DFT results

With PBEsol, we obtain for MgCdRh<sub>2</sub>N<sub>2</sub> in P4/mmm, #123 a volume per atom of 13.3 Å³ per atom.
Calculations on Ti<sub>2</sub>SiN in R-3m, #166 with HSE06 yield a volume per atom of 12.3 Å³ per atom.